Formula	System	Theory	Remark	Result
amorphous InGaZnO_x (In/Ga/Zn molar ratio 1/1/2)	hydroxyl's O at interstitial H (charge -1; with two electrons trapped on metals)	LAK ΔSCF on r²SCAN geometries	a learned potential made the glass; without the cell's charged background, about 0.2 eV higher per unit of positive charge; most sites may ionize in a larger cell; some sites aren't minima in HSE06; most sites include a lasting rearrangement of the glass; most sites are probably less stable than at charge +1	O 1s XPS binding-energy shift from the element's mean in the defect-free film (33-site average) 1.15 eV; Eb(O 1s, lowest of 33 sites) − Eb(O 1s, defect-free film mean) 0.24 eV; O 1s BE shift vs. the defect-free film's O mean (highest of 33 sites) 2.00 eV; site-averaged oxygen 1s core-electron binding energy shift (ΔCEBE) for the 3 sites bonded to 1 gallium and 1 zinc atoms, relative to the oxygen mean in the defect-free film 1.01 eV; site-averaged oxygen 1s core-electron binding energy shift (ΔCEBE) for the 3 sites bonded to 2 indium and 1 gallium atoms, relative to the oxygen mean in the defect-free film 1.30 eV
clean (111) surface of platinum	O atom (in C6H5CoO; bonded to C) of the adsorbed product of the step CoCp(CO)2 → Co(C5H5)(CO)* + CO*, surface concentration Γ = 0.94 nm⁻²	PBEsol ΔSCF on r²SCAN+rVV10 geometries	not checked against measurements; not fully relaxed in its magnetic state; the product may have lower forms	ΔEB(O 1s) + Φ(adsorbate-free surface), relative to gaseous (C5H5)Co(CO)2, O bonded to C -2.10 eV
SiO2 layer on the (001) surface of silicon	O atom (bonded to 2 Si at 1.64 to 1.65 Å with an angle of 136°; 3.5 Å from the defect's centre; 0.2 Å into the amorphous SiO2 from the interface) at a Si dangling bond (backed by three Si, a centre of the Pb family) (charge -1; 0.8 Å into the Si from the interface) in a stack	PBEsol ΔSCF on HSE06 geometries	atoms' shifts narrowly missed their lab check; one small model of the interface	change in the same atom's O 1s binding energy on introducing the defect -0.68 eV; initial-state O 1s binding energy shift relative to the same atom in the defect-free structure -0.58 eV; final-state (screening) contribution to the O 1s binding energy shift relative to the same atom in the defect-free structure -0.10 eV
amorphous InGaZnO_x (In/Ga/Zn molar ratio 2/3/1)	O atom (of a hydroxyl; neighbours In at 2.20 Å (which has 6 O), In at 2.24 Å (5 O), In at 2.26 Å (5 O); H at 0.980 Å; 0.98 Å from the defect) at interstitial H (charge +1; as a hydroxyl; nearest metals Zn at 2.5 Å, Ga at 2.6 Å, In at 2.6 Å, In at 2.7 Å and In at 2.7 Å)	HSE06 ΔSCF on r²SCAN geometries	a learned potential made the glass; without the cell's charged background, about 0.2 eV higher per unit of positive charge	O 1s core-level shift (CLS) from the mean O binding energy in the pristine film 1.42 eV
amorphous form of InGaZnO4	O atom (neighbours Ga at 1.86 Å (which has 4 O), Zn at 2.05 Å (5 O), Zn at 2.06 Å (4 O), In at 2.20 Å (5 O); 2.38 Å from the defect) at an O vacancy with one H 2.7 Å away (charge -1; as H on metal; the missing O was bonded to 1 In and 2 Zn; the metals nearest to the vacant site are Zn at 1.2 Å, Zn at 1.8 Å, In at 2.3 Å, Ga at 2.9 Å and Ga at 2.9 Å)	LAK ΔSCF on r²SCAN geometries	not checked against measurements; a learned potential made the glass; metals trap two of the electrons, and in HSE06 such forms are almost never as stable as charge +1; without the cell's charged background, about 0.2 eV higher per unit of positive charge	O 1s core-level shift (CLS) from the mean O binding energy in the pristine film 0.23 eV
baddeleyite (O2Zr)	silicon–strontium defect pair (Si_Zr–Sr_Zr), charge -2, atom: O with 1 Si at 1.61 Å, 1 Zr at 2.22 Å and 1 Sr at 2.43 Å, 1.6 Å from the defect	PBEsol ΔSCF on r²SCAN geometries	such values missed their lab check	O 1s core-level shift relative to the same site in the perfect crystal 0.07 eV; ΔEB(O 1s) relative to the perfect-crystal O site average -0.15 eV
amorphous In-Ga oxide (In:Ga = 1:2)	O atom (neighbours Ga at 1.91 Å (which has 4 O), Ga at 1.93 Å (5 O), In at 2.05 Å (5 O); 1.44 Å from the defect) at an O vacancy (charge +2; the missing O was bonded to 1 In and 2 Ga; nearest metals Ga at 1.7 Å, Ga at 2.0 Å, In at 2.5 Å, Ga at 3.0 Å and Ga at 3.0 Å)	HSE06 ΔSCF on r²SCAN geometries	not checked against measurements; a learned potential made the glass; without the cell's charged background, about 0.2 eV higher per unit of positive charge	O 1s core-level shift (CLS) from the mean O binding energy in the pristine film 0.58 eV
hydroxylated α-cristobalite SiO2(101) (single silanols, 4.9 OH/nm²)	O atom (in C3H9O2Si; bonded to C and Si; accepting an H bond from O; one of 2 alike) of the adsorbed product of the step O-H* + SiMe(OMe)3 → O-SiMe(OMe)2* + MeOH, surface concentration Γ = 0.61 nm⁻²	PBEsol ΔSCF on r²SCAN+rVV10 geometries	not checked against measurements; the product may have lower forms	core-level O 1s binding-energy shift (relative to O bonded to C and Si in gaseous SiMe(OMe)3) 0.56 eV
amorphous oxide of In and Ga in the atomic ratio 1:5	O atom (neighbours Ga at 1.98 Å (which has 5 O), Ga at 1.99 Å (5 O), In at 2.08 Å (4 O)), melt-quench model no. 7, without defects	LAK ΔSCF on r²SCAN geometries	not checked against measurements; a learned potential made the glass	O 1s core-level shift (CLS) from the mean O binding energy in the pristine film -0.84 eV
amorphous InGaZnO_x (In/Ga/Zn molar ratio 3/2/1)	O atom (neighbours In at 2.06 Å (which has 5 O), In at 2.07 Å (5 O), In at 2.08 Å (6 O); 2.41 Å from the defect) at an O vacancy (charge +2; the missing O was bonded to 4 In; nearest metals In at 2.4 Å, In at 2.4 Å, In at 2.6 Å, In at 2.7 Å and Ga at 3.3 Å)	HSE06 ΔSCF on r²SCAN geometries	not checked against measurements; a learned potential made the glass; includes a lasting rearrangement of the glass; without the cell's charged background, about 0.2 eV higher per unit of positive charge	O 1s core-level shift (CLS) from the mean O binding energy in the pristine film -0.26 eV
amorphous InGaZnO_x (In/Ga/Zn molar ratio 1/3/2)	O atom (neighbours Ga at 1.91 Å (which has 5 O), Ga at 1.92 Å (4 O), Zn at 1.97 Å (4 O), Ga at 2.28 Å (5 O); 3.67 Å from the defect) at interstitial H (charge -1; as H on metal; nearest metals Ga at 1.8 Å, Zn at 1.8 Å, Zn at 2.8 Å, In at 2.9 Å and Ga at 3.1 Å)	LAK ΔSCF on r²SCAN geometries	not checked against measurements; a learned potential made the glass; usually not the lowest form at this charge; without the cell's charged background, about 0.2 eV higher per unit of positive charge	O 1s core-level shift (CLS) from the mean O binding energy in the pristine film -0.63 eV
m-phase HfO2(001) contacted on both sides by Ti3AlC(001)	O atom (bonded to 1 Si at 1.67 Å and 2 Hf at 2.13 to 2.24 Å; bonded to the added Si; 4.4 Å into the monoclinic HfO2(001) from the electrode's outer plane) at Si on Hf's site (2.9 Å into the monoclinic HfO2(001) from the electrode's outer plane) in a stack	r²SCAN ΔSCF	atoms' shifts narrowly missed their lab check; one small model of the interface; the stack's own moments are left out	change in the same atom's O 1s binding energy on introducing the defect 1.18 eV
m-HfO2(001)/a-SiO2 heterostructure	O atom (bonded to 2 Si at 1.62 to 1.64 Å with an angle of 146°; 1.8 Å from the defect's centre; 2.6 Å into the amorphous SiO2 from the interface) at interstitial H (charge +1; 1.7 Å into the amorphous SiO2 from the interface) in a stack	HSE06 ΔSCF	atoms' shifts narrowly missed their lab check; one small model of the interface	change in the same atom's O 1s binding energy on introducing the defect 0.84 eV
amorphous Al2O3 on amorphous InGa3Zn2O8	O atom (bonded to 3 Al at 1.76 to 2.09 Å; 2.2 Å from the defect's centre; 3.4 Å into the amorphous Al2O3 from the interface) at an O vacancy (charge 0; 1.2 Å into the amorphous Al2O3 from the interface) in a stack	HSE06 ΔSCF	atoms' shifts narrowly missed their lab check; one small model of the interface; includes a wider rearrangement of the stack; atoms move off their sites	oxygen 1s binding energy minus its average over the interior of the amorphous Al2O3 lacking the defect -1.01 eV
amorphous oxide of Ga and Zn in the atomic ratio 2:1	O atom (neighbours Ga at 1.89 Å (which has 3 O), Ga at 1.89 Å (4 O), Zn at 1.95 Å (4 O); 3.06 Å from the defect) at an O vacancy (charge 0; the missing O was bonded to 3 Ga; nearest metals Ga at 1.3 Å, Ga at 1.8 Å, Ga at 2.9 Å, Zn at 3.4 Å and Ga at 3.5 Å)	r²SCAN ΔSCF	not checked against measurements; a learned potential made the glass; includes a lasting rearrangement of the glass	O 1s core-level shift (CLS) from the mean O binding energy in the pristine film -0.46 eV
HfO2/SiO2/strained-Si0.75Ge0.25(001) stack (Si in-plane lattice parameter)	O atom (bonded to 1 Si at 1.57 Å and 1 Hf at 2.10 Å with an angle of 139°; 2.6 Å from the defect's centre; 1.8 Å into the amorphous SiO2 from the SiO2/HfO2 interface nearest the channel's lower face) at interstitial H (charge -1; 2.0 Å into the amorphous SiO2 from the Si0.75Ge0.25/SiO2 interface at the channel's lower face) in a stack	PBEsol ΔSCF on HSE06 geometries	atoms' shifts narrowly missed their lab check; one small model of the interface; the alloy is an ordered stand-in; atoms move off their sites	EB(O 1s) − mean EB(O 1s, interior of defect-free a-SiO2 on the upper channel face) -1.76 eV; initial-state part of the O 1s shift relative to the mean line inside the amorphous SiO2 on the channel's upper face without the defect -1.28 eV; final-state contribution to the O 1s core-level shift, referenced to the mean line in the defect-free amorphous SiO2 on the channel's upper face -0.48 eV
Al2O3 on Si(001)	O atom (bonded to 1 H at 0.98 Å and 2 Al at 1.86 to 1.93 Å; bonded to the added H; 2.3 Å into the amorphous Al2O3 from the interface) at an O vacancy with added 2 H (charge +2; 1.0 Å into the amorphous Al2O3 from the interface) in a stack	r²SCAN ΔSCF on HSE06 geometries	atoms' shifts narrowly missed their lab check; one small model of the interface; includes a wider rearrangement of the stack; the passivant doesn't stay bonded at the defect	oxygen 1s binding energy minus its average over the interior of the amorphous Al2O3 lacking the defect 2.05 eV
amorphous oxide of In and Ga in the atomic ratio 1:1	O atom (of a hydroxyl; neighbours Ga at 2.01 Å (which has 5 O), In at 2.13 Å (5 O), In at 2.44 Å (6 O); H at 0.982 Å; 0.98 Å from the defect) at interstitial H (charge -1; as a hydroxyl; nearest metals Ga at 2.3 Å, Ga at 2.5 Å, In at 2.6 Å, Ga at 2.6 Å and In at 2.9 Å)	LAK ΔSCF on r²SCAN geometries	a learned potential made the glass; metals trap two of the electrons, and in HSE06 such forms are almost never as stable as charge +1; includes a lasting rearrangement of the glass; without the cell's charged background, about 0.2 eV higher per unit of positive charge	O 1s core-level shift (CLS) from the mean O binding energy in the pristine film 0.97 eV
amorphous oxide of In and Ga in the atomic ratio 3:1	O atom (neighbours Ga at 1.91 Å (which has 4 O), Ga at 2.03 Å (5 O), In at 2.31 Å (6 O), In at 2.34 Å (5 O); 2.53 Å from the defect) at an O vacancy holding one H (charge +1; as H on metal; the missing O was bonded to 3 In and 1 Ga; nearest metals In at 2.0 Å, In at 2.1 Å, Ga at 2.1 Å, In at 2.7 Å and Ga at 3.7 Å)	HSE06 ΔSCF on r²SCAN geometries	not checked against measurements; a learned potential made the glass; without the cell's charged background, about 0.2 eV higher per unit of positive charge	O 1s core-level shift (CLS) from the mean O binding energy in the pristine film 0.51 eV
amorphous oxide of Ga and Zn in the atomic ratio 1:2	O atom (neighbours Ga at 1.77 Å (which has 3 O), Zn at 1.98 Å (4 O), Zn at 2.04 Å (4 O); 3.35 Å from the defect) at an O vacancy (charge +2; the missing O was bonded to 1 Ga and 2 Zn; nearest metals Zn at 1.7 Å, Ga at 2.6 Å, Zn at 3.1 Å, Zn at 3.2 Å and Ga at 3.3 Å)	r²SCAN ΔSCF	not checked against measurements; a learned potential made the glass; without the cell's charged background, about 0.2 eV higher per unit of positive charge	O 1s core-level shift (CLS) from the mean O binding energy in the pristine film 0.55 eV
amorphous oxide of In and Zn in the atomic ratio 1:3	O atom (neighbours Zn at 1.89 Å (which has 4 O), In at 2.06 Å (4 O), In at 2.30 Å (6 O), Zn at 2.43 Å (5 O)), melt-quench model no. 7, without defects	r²SCAN ΔSCF	not checked against measurements; a learned potential made the glass	O 1s core-level shift (CLS) from the mean O binding energy in the pristine film -0.11 eV
amorphous InGaZnO_x (In/Ga/Zn molar ratio 4/1/1)	O atom (of those within 4 Å) whose 1s level changes most at an O vacancy holding one H (charge +1)	LAK ΔSCF on r²SCAN geometries	not checked against measurements; a learned potential made the glass; without the cell's charged background, about 0.2 eV higher per unit of positive charge; some sites include a lasting rearrangement of the glass	mean O 1s core-level binding-energy shift over the 4 sites bonded to 4 In (relative to the O mean in the defect-free film) 0.18 eV
amorphous InGaZnO4 with an amorphous SiO2 overlayer	O atom (bonded to 1 Ga at 1.92 Å, 2 Zn at 2.09 to 2.12 Å and 1 In at 2.17 Å; 2.8 Å from the defect's centre; 4.4 Å into the amorphous InGaZnO4 from the interface) at an O vacancy (charge 0; 2.2 Å into the amorphous InGaZnO4 from the interface) in a stack	HSE06 ΔSCF	atoms' shifts narrowly missed their lab check; one small model of the interface	change in the same atom's O 1s binding energy on introducing the defect -0.13 eV
HfO2 (amorphous, bare surface)	O atom (in C2H3O2; bonded to C, and to Hf of the surface) of reacted acetic acid (split into C2H3O2 (on Hf) and H (on O)), surface concentration Γ = 0.84 nm⁻²	HSE06 ΔSCF on r²SCAN+rVV10 geometries	not checked against measurements; one small patch, and a learned potential made the glass; other products may be lower	O 1s binding energy shift relative to O bonded to C in gas-phase AcOH -1.11 eV
monoclinic Ga2O3	zinc–vacancy defect pair (Zn_Ga–v_O), charge -1, on the O site with 3 Ga at 1.84 to 1.94 Å and the Ga site with 6 O at 1.94 to 2.07 Å, atom: O with 3 Ga at 1.85 to 2.03 Å and 1 Zn at 2.06 Å, 2.1 Å from the defect	r²SCAN ΔSCF	such values missed their lab check	O 1s core-level shift relative to the same site in the perfect crystal -0.57 eV; ΔEB(O 1s) relative to the perfect-crystal O site average -0.46 eV; initial-state component of the oxygen 1s XPS chemical shift, referenced to the same crystallographic site in the defect-free host -0.61 eV; ΔEB(O 1s) due to final-state effects (vs. the same site in the pristine host) 0.04 eV
amorphous In-Zn oxide (In:Zn = 5:1)	O atom (neighbours In at 2.12 Å (which has 5 O), In at 2.13 Å (5 O), Zn at 2.21 Å (5 O), In at 2.36 Å (6 O); 2.03 Å from the defect) at an O vacancy holding one H (charge +1; as H on metal; the missing O was bonded to 4 In; nearest metals In at 2.0 Å, In at 2.3 Å, In at 2.5 Å, In at 2.9 Å and Zn at 3.4 Å)	r²SCAN ΔSCF	not checked against measurements; a learned potential made the glass; without the cell's charged background, about 0.2 eV higher per unit of positive charge	O 1s core-level shift (CLS) from the mean O binding energy in the pristine film -0.15 eV
hydroxylated α-Al2O3 (0001) facet with bridge-bonded OH at a surface concentration of 15.3/nm²	O atom (bonded to C and Al; accepting an H bond from O; one of 3 alike) of intact adsorbed Al(OMe)3, surface concentration Γ = 0.73 nm⁻²	HSE06 ΔSCF on r²SCAN+rVV10 geometries	not checked against measurements	core-level O 1s binding-energy shift (relative to O bonded to C and Al in gaseous Al(OMe)3) -1.60 eV
Hf0.5Zr0.5O2/SiO2 on Si(001)	O atom (bonded to 2 Si at 1.67 Å with an angle of 164°; 2.7 Å from the defect's centre; 2.8 Å into the amorphous SiO2 from the Si/SiO2 interface at the channel's lower face) at interstitial H (charge +1; 2.8 Å into the amorphous SiO2 from the SiO2/Hf0.5Zr0.5O2 interface nearest the channel's lower face) in a stack	PBEsol ΔSCF on HSE06 geometries	atoms' shifts narrowly missed their lab check; one small model of the interface	change in the same atom's O 1s binding energy on introducing the defect 0.33 eV; initial-state O 1s binding energy shift relative to the same atom in the defect-free structure 0.36 eV; final-state (screening) contribution to the O 1s binding energy shift relative to the same atom in the defect-free structure -0.03 eV
amorphous SiO2 with an amorphous Hf0.5Zr0.5O2 overlayer	O atom (bonded to 3 Zr at 2.02 to 2.09 Å; 2.3 Å from the defect's centre; 5.2 Å into the amorphous Hf0.5Zr0.5O2 from the interface) at an O vacancy (charge 0; 5.6 Å into the amorphous Hf0.5Zr0.5O2 from the interface) in a stack	r²SCAN ΔSCF on HSE06 geometries	atoms' shifts narrowly missed their lab check; one small model of the interface; includes a wider rearrangement of the stack	oxygen 1s binding energy minus its average over the interior of the amorphous Hf0.5Zr0.5O2 lacking the defect -0.04 eV
SiO2-covered 4H-SiC(11-20)	O atom (bonded to 3 Si at 1.79 to 1.84 Å; 0.3 Å from the defect's centre; 1.0 Å into the 4H-SiC from the interface) at a C vacancy (charge +2; 0.8 Å into the 4H-SiC from the interface) in a stack	PBEsol ΔSCF on HSE06 geometries	atoms' shifts narrowly missed their lab check; one small model of the interface; atoms move off their sites; includes this model's interface dipole	oxygen 1s binding energy minus its average over the interior of the amorphous SiO2 lacking the defect 1.67 eV; O 1s ΔBE (initial-state part, ref. mean BE inside a-SiO2 without the defect) 3.06 eV; core-hole relaxation contribution to the O 1s chemical shift vs. the defect-free a-SiO2 interior average -1.39 eV
Cl:Si0.5Ge0.5(100)-(2×1) with both atoms of every dimer singly Cl-terminated	O atom (bonded to 2 Si of the surface; one of 2 alike) of reacted O2 (split into 2 × O (on Si)), surface concentration Γ = 0.82 nm⁻²	HSE06 ΔSCF on r²SCAN+rVV10 geometries	not checked against measurements; one random arrangement of the alloy; other products may be lower	XPS chemical shift of O 1s vs. O bonded to 2 H in H2O(g) -2.80 eV
amorphous Al2O3 on amorphous SiO2	O atom (bonded to 3 Al at 1.83 to 1.87 Å; 2.4 Å from the defect's centre; 4.7 Å into the amorphous Al2O3 from the interface) at an O vacancy (charge +2; 3.7 Å into the amorphous Al2O3 from the interface) in a stack	HSE06 ΔSCF	atoms' shifts narrowly missed their lab check; one small model of the interface; includes a wider rearrangement of the stack	change in the same atom's O 1s binding energy on introducing the defect 1.06 eV